DFT results

[r2SCAN] an N vacancy near the interface of Al2O3 on Al0.25Ga0.75N(0001), 1.5 Å into the Al0.25Ga0.75N from interface 1, the Ga face, (0001), of Al0.25Ga0.75N against Al2O3, at a site bonded to 1 Al + 3 Ga (remark: one site in one model; one charge is only metastable; the same calculation in HSE06 missed its lab check): ε(-1/-2) − E_VBM, Al₀.₂₅Ga₀.₇₅N = 3.61 eV, ε(-2/-3) − E_VBM, Al₀.₂₅Ga₀.₇₅N = 3.71 eV
[r2SCAN] N vacancy near the interface of Si₃N₄ on the polar faces of Al₀.₂₅Ga₀.₇₅N, amorphous Si₃N₄ on Al₀.₂₅Ga₀.₇₅N(0001̄) (N face), interface no. 2, 2.3 Å from the interface into the Si₃N₄, site with 3 Si nearest neighbours (remark: one site in one model; one charge is only metastable; the glass itself may hold the carrier; the defect moves or rebonds away from this site; not converged with the cell's size; the same calculation in HSE06 missed its lab check): ε(-2/-3) − E_VBM, Al₀.₂₅Ga₀.₇₅N = 3.56 eV